First-principles data

When an O atom (bonded to 3 Ga; 2.98 Å from the defect) at an O vacancy (charge 0; the missing O was bonded to 1 In and 2 Ga; nearest metals Ga at 1.5 Å, Ga at 1.7 Å, In at 2.4 Å, In at 3.2 Å and Ga at 3.6 Å) in amorphous InGaZnO4 generated with a cooling rate of 3 K/ps is calculated with r²SCAN (remark: such values missed their lab check; a learned potential made the glass), the quadrupole coupling C_Q of ¹⁷O is 6.18 MHz and the field-gradient asymmetry η is 0.36.